AlPt₃ (space group P4/mbm, tetragonal), substitutional silver on the aluminum site (AgAl), 1 in 8 | GAM (remark: doubtful: it includes the strain energy of another functional's geometry) | energy of substitution: 3.0 eV
Al₈HfSc₃ (space group Cm, monoclinic), neutral aluminum vacancy defect (VAl) (site 2 of 4), 36-atom cell | GAM | electronic DOS in a window of about ±0.4 eV centered on the Fermi energy: 0.576 states/eV per atom
Sr2SnO4 (space group P42/ncm), Mn substituting for Sn, 1 in 4 | DFT-PBEsol | a: 5.602 angstrom | c lattice constant: 12.63 angstrom | average distance from the dopant site to its 6 nearest neighbors: 1.910 angstrom | relative change in volume per atom: -4.246 %
In₃Pt₂RhLa₃ (space group P6̄2m, hexagonal), (101̄0) surface plane, 13.3 Å film | r2SCAN+SOC | work function φ: 3.0 eV
Pt₃Co (space group I4/mmm, tetragonal), (100) surface plane, 3.8 Å film | BEEF-vdW (remark: doubtful: it includes the strain energy of another functional's geometry) | specific surface energy: 2.0 J/m²
Ag₃PS₄ (space group Pmn2₁, orthorhombic), substitutional rhodium on the phosphorus site (RhP), 1 in 4 | DFT (LDA) (remark: doubtful: it includes the strain energy of another functional's geometry) | energy of substitution: 1.6 eV
CoPd (space group P3m1), Zn substituting for Co (site 1 of 6), 16.7% Zn | PBEsol+DMFT | maximum PM-phase persistent d-shell moment: 1.405 Bohr magnetons | largest instantaneous d-shell moment m_inst: 1.856 Bohr magnetons
MnYSi (space group Pnma, orthorhombic) | DFT-PBEsol | electronic DOS in a window of about ±0.4 eV centered on the Fermi energy: 0.833 states/eV per atom | largest on-site spin moment: 2.748 Bohr magnetons